Calculations on Ba6MoWO12 (space group R-3) with WC (remark: doubtful: it includes the strain energy of another functional's geometry) yield a mixing energy relative to Ba3MoO6 and Ba3WO6 in the R-3 structure of 1.091 meV/atom.